We ran r2SCAN+rVV10 on the etch step (*Si)SiH3 + HF(g) → *SiH + SiH3F(g) (HF breaking the last Si-Si back bond) on (111) surface of silicon with one H atop every top-layer Si atom (1.15 nm² surface cell) and found that its d_Si-H (new bond, product) is 1.50 Å.